- Hf(HN(CH3)2)(NH) adsorbed on Hf/N-terminated HfN(100): rev-vdW-DF2 (remark: the program warned about an electronic state) shortest interfacial Hf–N bond, adsorbate Hf to surface N 2.13 angstrom, shortest bond from adsorbate Hf to surface Hf 3.08 angstrom, shortest interfacial N–Hf bond, adsorbate N to surface Hf 2.13 angstrom, maximum Hf–N bond distance in the adsorbate 2.35 angstrom, C-N bond length of the adsorbed species 1.48 angstrom